Simulation summary

We ran r²SCAN on CaCeV2O8 (I-4m2) and found that its magnetization M is 0.00 μB/atom.

We ran r²SCAN+rVV10 on SrIn2Te2Cl2 (P3m1) and found that its magnetization M is 0.00 μB/atom.